DFT results

## Sn at the Σ3 (111)[11̄0] symmetric tilt grain boundary of bcc Mo, A = 0.69 nm² per solute
RPBE results
remark: the same calculation in r2SCAN missed its lab check
segregation energy from a substitutional site in bulk Mo (negative if bound) (most stable site): -1.04 eV